formula; space group; system; theory; remark; result
nickel hexathiohypodiphosphate; C2/m; (001) in-plane biaxial strain of -1%; SCAN; -; magnetic moment per atom 0.00 Bohr magnetons per atom
HfO₆Sr₂Ti; I4/m; -; vdW-DF2; doubtful; electron effective mass m* 0.80 m₀
GeSi2N4; Pm; -; PET-MAD-S 1.6 (machine-learned potential); -; volume 11.0 Å^3/atom
TaReMo2P4; Pmm2; +2% biaxial strain in the (001) plane; GGA-PBEsol; -; N(E) within ~0.2 eV of E_F 0.435 states/eV per atom